Simulation summary

We ran r2SCAN ΔSCF on HSE06 geometries on an O atom (bonded to 2 Al at 1.79 to 1.89 Å and 1 Zn at 1.90 Å; 2.9 Å from the defect's centre; 0.1 Å into the amorphous InGaZn4O7 from the interface) at C on O's site with added H (charge +3; 1.8 Å into the amorphous InGaZn4O7 from the interface) in a stack of a-Al2O3 on a-InGaZn4O7 (remark: atoms' shifts narrowly missed their lab check; one small model of the interface; includes a wider rearrangement of the stack; a lower structure may be missing) and found that its ΔEB(O 1s) relative to the same atom in the defect-free system is 0.20 eV.

When an O atom (of a hydroxyl; neighbours In at 2.23 Å (which has 6 O), In at 2.31 Å (6 O), In at 2.32 Å (7 O); H at 0.981 Å; 0.98 Å from the defect) at interstitial H (charge -1; as a hydroxyl; nearest metals In at 2.5 Å, In at 2.6 Å, In at 2.7 Å, Zn at 2.8 Å and In at 2.8 Å) in amorphous In-Ga-Zn oxide (In:Ga:Zn = 3:1:1) is calculated with HSE06 ΔSCF on r2SCAN geometries (remark: a learned potential made the glass; metals trap two of the electrons, and in HSE06 such forms are almost never as stable as charge +1; includes a lasting rearrangement of the glass; without the cell's charged background, about 0.2 eV higher per unit of positive charge), the O 1s core-level shift (CLS) from the mean O binding energy in the pristine film is 1.16 eV.

We ran HSE06 ΔSCF on r2SCAN geometries on a Ge monovacancy (VGe) in rutile germanium oxide (space group P42/mnm) (charge -4, atom: O with 2 Ge at 1.75 to 1.76 Å, 2.0 Å from the defect) (remark: such values missed their lab check) and found that its O 1s BE shift vs. pristine crystal is -2.95 eV.

When an O atom (neighbours Ga at 1.86 Å (which has 4 O), Ga at 1.96 Å (4 O), In at 2.27 Å (5 O), In at 2.57 Å (6 O); 2.08 Å from the defect) at an O vacancy (charge 0; the missing O was bonded to 1 In, 2 Ga and 1 Zn; nearest metals In at 1.7 Å, Ga at 2.0 Å, Zn at 2.1 Å, Ga at 2.2 Å and In at 3.7 Å) in amorphous phase of In-Ga-Zn-O with 3:1:2 cation stoichiometry is calculated with LAK ΔSCF on r2SCAN geometries (remark: not checked against measurements; a learned potential made the glass; it may ionize in a larger cell), the O 1s core-level shift (CLS) from the mean O binding energy in the pristine film is 0.26 eV.